[DFT-r2SCAN] HfScCu in P4/nmm, on the lattice of HfTiCu (remark: doubtful: two programs disagree under PBEsol): resistivity–mean free path product in the basal plane = 14.42 10⁻¹⁶ Ω m², (ρλ)_c = 31.03 10⁻¹⁶ Ω m²
[DFT-r2SCAN] NiCu₃ in No. 139: resistivity–mean free path product in the basal plane = 8.670 10⁻¹⁶ Ω m², (ρλ)_c = 7.388 10⁻¹⁶ Ω m²
[DFT-PBEsol] B2 ruthenium aluminide, under uniaxial strain of -3.6% in the [001] direction, other dimensions fixed: resistivity–mean free path product in the basal plane = 5.578 10⁻¹⁶ Ω m², (ρλ)_c = 5.049 10⁻¹⁶ Ω m², energy difference ΔE with respect to the unstrained lattice = 19.84 meV per atom, applied uniaxial stress (σ > 0 for tension) = -14.12 GPa
[DFT-r2SCAN] MgRh₂Si in No. 123: resistivity–mean free path product in the basal plane = 19.18 10⁻¹⁶ Ω m², (ρλ)_c = 9.689 10⁻¹⁶ Ω m²
[DFT-PBEsol] Mo₃Cu₂Al in No. 123: resistivity–mean free path product in the basal plane = 7.670 10⁻¹⁶ Ω m², (ρλ)_c = 31.01 10⁻¹⁶ Ω m², Hill-averaged Poisson ratio = 0.374, polycrystalline longitudinal sound velocity = 5.728 km s⁻¹, polycrystalline transverse sound velocity = 2.573 km s⁻¹, elastic Debye temperature θ_D = 359.7 K
[DFT-PBEsol] alpha-TiAu: resistivity–mean free path product in the basal plane = 11.20 10⁻¹⁶ Ω m², (ρλ)_c = 25.98 10⁻¹⁶ Ω m²
[DFT-PBEsol] SrAu3 in R-3m, on the lattice of SrZn3: resistivity–mean free path product in the basal plane = 16.24 10⁻¹⁶ Ω m², (ρλ)_c = 44.11 10⁻¹⁶ Ω m²
[DFT-r2SCAN] SrZn₂P in No. 119, at the lattice parameters of SrAu₂P: resistivity–mean free path product in the basal plane = 18.51 10⁻¹⁶ Ω m², (ρλ)_c = 29.21 10⁻¹⁶ Ω m²
[DFT-PBEsol] HfGeS₂ in No. 166, at the lattice parameters of HfSnS₂: resistivity–mean free path product in the basal plane = 12.00 10⁻¹⁶ Ω m², (ρλ)_c = 22.29 10⁻¹⁶ Ω m²
[r2SCAN+rVV10] fcc platinum, +1% uniaxial strain parallel to [111]: resistivity–mean free path product in the basal plane = 3.472 10⁻¹⁶ Ω m², (ρλ)_c = 3.731 10⁻¹⁶ Ω m², energy difference ΔE with respect to the unstrained lattice = 0.788 meV per atom, applied uniaxial stress (σ > 0 for tension) = 1.794 GPa
[DFT-PBEsol] SrLa2Ag in P4mm: resistivity–mean free path product in the basal plane = 16.72 10⁻¹⁶ Ω m², (ρλ)_c = 21.92 10⁻¹⁶ Ω m², Hill-averaged Poisson ratio = 0.264, polycrystalline longitudinal sound velocity = 2.834 km s⁻¹, polycrystalline transverse sound velocity = 1.604 km s⁻¹, elastic Debye temperature θ_D = 166.0 K
[DFT-PBEsol] CaZn₂Al₂ in No. 123: resistivity–mean free path product in the basal plane = 11.78 10⁻¹⁶ Ω m², (ρλ)_c = 15.98 10⁻¹⁶ Ω m², Hill-averaged Poisson ratio = 0.219, polycrystalline longitudinal sound velocity = 5.729 km s⁻¹, polycrystalline transverse sound velocity = 3.435 km s⁻¹, elastic Debye temperature θ_D = 426.1 K
[DFT-PBEsol] Sc₂TiAlN in No. 123: resistivity–mean free path product in the basal plane = 12.86 10⁻¹⁶ Ω m², (ρλ)_c = 13.90 10⁻¹⁶ Ω m², Hill-averaged Poisson ratio = 0.211, polycrystalline longitudinal sound velocity = 8.231 km s⁻¹, polycrystalline transverse sound velocity = 4.979 km s⁻¹, elastic Debye temperature θ_D = 655.8 K
[LAK] Ag in Fm-3m, -1.5% biaxial strain in the (111) plane: resistivity–mean free path product in the basal plane = 8.900 10⁻¹⁶ Ω m², (ρλ)_c = 9.224 10⁻¹⁶ Ω m², average of the two in-plane principal stresses (tension taken as positive) = -2.283 GPa
[DFT-PBEsol] HfZn₂ in No. 191: resistivity–mean free path product in the basal plane = 11.36 10⁻¹⁶ Ω m², (ρλ)_c = 8.342 10⁻¹⁶ Ω m²
[DFT (LDA)] NbRhIr2 in P4/mmm: resistivity–mean free path product in the basal plane = 10.54 10⁻¹⁶ Ω m², (ρλ)_c = 11.83 10⁻¹⁶ Ω m²
[DFT-r2SCAN] bcc barium, (001)-plane biaxial strain: -1.5%: resistivity–mean free path product in the basal plane = 25.47 10⁻¹⁶ Ω m², (ρλ)_c = 23.80 10⁻¹⁶ Ω m², energy difference ΔE with respect to the unstrained lattice = 1.286 meV per atom, average of the two in-plane principal stresses (tension taken as positive) = -0.195 GPa
[DFT-PBEsol] MgZrSb in No. 129: resistivity–mean free path product in the basal plane = 22.23 10⁻¹⁶ Ω m², (ρλ)_c = 647.0 10⁻¹⁶ Ω m², Hill-averaged Poisson ratio = 0.274, polycrystalline longitudinal sound velocity = 4.719 km s⁻¹, polycrystalline transverse sound velocity = 2.634 km s⁻¹, elastic Debye temperature θ_D = 308.4 K
[DFT-PBEsol] fluorite-type CoSi2 in Fm-3m, -1% biaxial strain in the (111) plane: resistivity–mean free path product in the basal plane = 9.081 10⁻¹⁶ Ω m², (ρλ)_c = 9.337 10⁻¹⁶ Ω m², energy difference ΔE with respect to the unstrained lattice = 2.783 meV per atom, average of the two in-plane principal stresses (tension taken as positive) = -3.538 GPa
[DFT-PBEsol] Mg₂PtCu in No. 123: resistivity–mean free path product in the basal plane = 8.492 10⁻¹⁶ Ω m², (ρλ)_c = 16.59 10⁻¹⁶ Ω m², Hill-averaged Poisson ratio = 0.374, polycrystalline longitudinal sound velocity = 4.117 km s⁻¹, polycrystalline transverse sound velocity = 1.844 km s⁻¹, elastic Debye temperature θ_D = 249.8 K
[DFT-PBEsol] TiVAs in P4/nmm: resistivity–mean free path product in the basal plane = 17.46 10⁻¹⁶ Ω m², (ρλ)_c = 21.98 10⁻¹⁶ Ω m², Hill-averaged Poisson ratio = 0.259, polycrystalline longitudinal sound velocity = 6.101 km s⁻¹, polycrystalline transverse sound velocity = 3.481 km s⁻¹, elastic Debye temperature θ_D = 463.2 K
[DFT-PBEsol] fcc gold, (111)-plane biaxial strain: -3%: resistivity–mean free path product in the basal plane = 8.131 10⁻¹⁶ Ω m², (ρλ)_c = 8.534 10⁻¹⁶ Ω m², average of the two in-plane principal stresses (tension taken as positive) = -8.083 GPa
[DFT-PBEsol] Ba2RuRhGe2 in P-4m2: resistivity–mean free path product in the basal plane = 21.79 10⁻¹⁶ Ω m², (ρλ)_c = 26.25 10⁻¹⁶ Ω m², Hill-averaged Poisson ratio = 0.202, polycrystalline longitudinal sound velocity = 2.954 km s⁻¹, polycrystalline transverse sound velocity = 1.804 km s⁻¹, elastic Debye temperature θ_D = 201.6 K
[DFT-PBEsol] ZrGa in No. 123: resistivity–mean free path product in the basal plane = 7.699 10⁻¹⁶ Ω m², (ρλ)_c = 14.56 10⁻¹⁶ Ω m²